O vacancy near the interface in HfO<sub>2</sub>/SiO<sub>2</sub>/Si(001), 0.3 Å into the Si from interface 1, the upper (001) face of Si against SiO2, total charge 0, reaction: among the atoms of Si-Si + HCl, a step that breaks Si-Si, Hf-Cl and O-H and forms Si-H, Si-Cl and Si-H | r2SCAN meta-GGA (remark: one path at one site in one model; an end point may not be fully relaxed; not checked against measurements) | initial-state energy, E<sub>IS</sub>, with the lone neutral site and HCl in the gas phase as the energy zero: -1.03 eV
near-interfacial V_O in model 2 of an amorphous SiO<sub>2</sub>/InGaZnO<sub>4</sub> bilayer, both layers amorphous, 1.8 Å into the amorphous SiO2 from interface 1, total charge 0, reaction: Si-Si + HCl → Si-Cl + H-Si | HSE06 hybrid DFT (remark: one path at one site in one model; may include a change elsewhere in the stack; not checked against measurements) | initial-state energy, E<sub>IS</sub>, with the lone neutral site and HCl in the gas phase as the energy zero: 1.12 eV | energy of the transition state with respect to the neutral site plus free HCl: 1.54 eV | energy of the reaction-path end point relative to the neutral site and HCl at infinite separation: -2.09 eV